Simulation summary

We ran rev-vdW-DF2 on O3Te [No. 114] and found that its calculated direct band gap is 0.236 eV.

When Cl6CsHgSc [No. 149] is calculated with evGW@r2SCAN, the calculated direct band gap is 6.282 eV.

When Na2Se5 [No. 12] (+1.5% shear strain between [001] and [010]) is calculated with HSE, the calculated direct band gap is 1.615 eV, the median of the energy distribution of optical transitions is 3.554 eV, the total energy per atom referenced to zero strain is 0.053 meV atom⁻¹ and the shear stress τ is 0.054 GPa.

When Bi2O2Te [No. 139] (+1% uniaxial strain along [110], other dimensions held) is calculated with MN12-SX, the calculated direct band gap is 1.645 eV.